First-principles data

At the HSE06@PBE level, an atomically thin sheet of GeSb2Te4 (+1% uniaxial strain in its plane, at right angles to a shortest lattice vector, other dimensions held) shows a theoretical bandgap of 0.6 eV.
According to hybrid DFT (HSE06), an atomically thin sheet of InAl2GaSe6 has a theoretical bandgap of 1.2 eV.